Y2HfP3 (#139), neutral Hf-on-Y antisite, supercell size: 30 atoms, reference: pure elements by DFT-HSE06 (remark: doubtful: it includes the strain energy of another functional's geometry) => formation energy 1.06 eV
Mg2TiPd9 (#123), neutral Pd-on-Mg antisite, supercell size: 48 atoms, reference: pure elements by DFT-PBEsol => formation energy 1.70 eV
Nb4VSi3 (#15), neutral vanadium vacancy, supercell size: 32 atoms, reference: pure elements by DFT-HSE06 (remark: doubtful: it includes the strain energy of another functional's geometry) => formation energy 3.58 eV
GaB4P4Sb (#82), neutral Ga-on-Sb antisite, supercell size: 40 atoms, reference: pure elements by r²SCAN-L (remark: doubtful: it includes the strain energy of another functional's geometry) => formation energy 1.48 eV
BaPd2Au4 (#139), neutral Ba vacancy, supercell size: 28 atoms, reference: pure elements by OFR2 (remark: doubtful: it includes the strain energy of another functional's geometry) => formation energy 4.18 eV
LaInAl (Pnma), neutral Al vacancy, 24-atom cell, from the pure elements by PET-OMAD-S (machine-learned potential) => formation energy 0.73 eV
VNiGa (P63/mmc), neutral Ga vacancy, 36-atom cell, from the pure elements by DFT-HSE06 (remark: doubtful: it includes the strain energy of another functional's geometry) => formation energy 1.54 eV
Ag10In3SnSb2 (Pm), neutral Ag vacancy (site 1 of 10), 32-atom cell, from the pure elements by r²SCAN+D3(BJ)-ATM (remark: doubtful: it includes the strain energy of another functional's geometry) => formation energy 0.60 eV
CsZnInCl6 (#149), neutral Cl vacancy, supercell size: 27 atoms, reference: pure elements by DFT-r2SCAN (remark: doubtful: it includes the strain energy of another functional's geometry) => formation energy 2.94 eV
HfTaNbN3 (#156), neutral Ta vacancy (site 2 of 2), supercell size: 48 atoms, reference: pure elements by DFT-r2SCAN => formation energy 1.99 eV
CrPd9Au2 (#123), neutral He interstitial, supercell size: 24 atoms, reference: pure elements by SevenNet-l3i5 (machine-learned potential) (remark: not the ground state) => formation energy 1.89 eV
Sr2Rh4PdSb3 (#115), neutral Sr vacancy, supercell size: 30 atoms, reference: pure elements by PET-OMAD-S (machine-learned potential) => formation energy 3.41 eV
MgZnO2 (Pmc21), neutral O vacancy (site 1 of 2), 32-atom cell, from the pure elements by DFT-PBEsol => formation energy 4.79 eV
In8PAs6Sb (#8), neutral Sb-on-As antisite (site 5 of 6), supercell size: 32 atoms, reference: pure elements by DFT-PBEsol (remark: doubtful: it relaxed to a cell whose proportions differ from the given one's by over 8%) => formation energy 0.38 eV
CaLa4Te5 (I4/mmm), neutral La vacancy (site 1 of 2), 50-atom cell, from the pure elements by DFT-HSE06 (remark: doubtful: it includes the strain energy of another functional's geometry) => formation energy 1.42 eV
Ga5AlN6 (#21), neutral Ga vacancy (site 2 of 3), supercell size: 24 atoms, reference: pure elements by DFT (LDA) (remark: doubtful: it includes the strain energy of another functional's geometry) => formation energy 7.70 eV
W2Mo2STe7 (P3m1), neutral Te vacancy (site 3 of 7), 36-atom cell, from the pure elements by r²SCAN+rVV10 => formation energy 2.75 eV
In6N2P3Sb (#6), neutral N vacancy (site 1 of 2), supercell size: 24 atoms, reference: pure elements by MACE-MPA-0 (machine-learned potential) => formation energy -0.07 eV
Y5Co2Pt (#69), neutral Pt vacancy, supercell size: 32 atoms, reference: pure elements by DFT (LDA) (remark: doubtful: it includes the strain energy of another functional's geometry) => formation energy 3.84 eV
Pt2CuAl (Pmmm), neutral Al vacancy, 32-atom cell, from the pure elements by r²SCAN+SOC (remark: doubtful: it includes the strain energy of another functional's geometry) => formation energy 3.17 eV
Zr3InCN (#164), neutral N vacancy, supercell size: 36 atoms, reference: pure elements by PET-OMAD-S (machine-learned potential) => formation energy 3.94 eV
Rb2Zn2OS2 (#12), neutral Zn vacancy, supercell size: 28 atoms, reference: pure elements by r²SCAN+D3(BJ) => formation energy 4.51 eV
Sc3Zr (#12), neutral N interstitial, 32-atom simulation cell, Sc-rich chemical potentials by optB88-vdW (remark: doubtful: it includes the strain energy of another functional's geometry) => formation energy -3.95 eV
ScV4Al8 (#139), neutral vanadium vacancy, supercell size: 26 atoms, reference: pure elements by WC (remark: doubtful: it includes the strain energy of another functional's geometry) => formation energy 1.90 eV
ScHf3Te8 (#12), neutral Sc-on-Hf antisite (site 1 of 2), supercell size: 24 atoms, reference: pure elements by rVV10 (remark: doubtful: a label or description may not fit the structure that was computed) => formation energy -0.42 eV
LiAcSbH (P3m1), neutral O interstitial, 32-atom cell, from the pure elements by DFT-PBEsol => formation energy -3.12 eV
Ba2NiAuAs2 (P-6m2), neutral Au interstitial, 24-atom cell, from the pure elements by PET-OMat-S (machine-learned potential) (remark: doubtful: a label or description may not fit the structure that was computed) => formation energy 0.31 eV
SrMgZnGe2 (#119), neutral Ge-on-Zn antisite, supercell size: 25 atoms, reference: pure elements by DFT-PBEsol => formation energy 0.60 eV
TiNbCN (#99), neutral Ti vacancy (next to 5 C and 1 N), supercell size: 32 atoms, reference: pure elements by PET-OMat-S (machine-learned potential) => formation energy 4.59 eV
Pd3S8 (#148), neutral H interstitial, 33-atom simulation cell, S-rich chemical potentials by MACE-MPA-0 (machine-learned potential) => formation energy 0.25 eV
Ni6AuAg3In2 (P3m1), neutral Au interstitial, 36-atom cell, from the pure elements by PET-OMat-S (machine-learned potential) => formation energy -0.54 eV
Mn3TeO8 (P2), neutral O vacancy (site 4 of 4), 24-atom cell, from the pure elements by DFT-r2SCAN (remark: doubtful: the cell's symmetry or starting geometry may have kept it from a lower structure) => formation energy 3.00 eV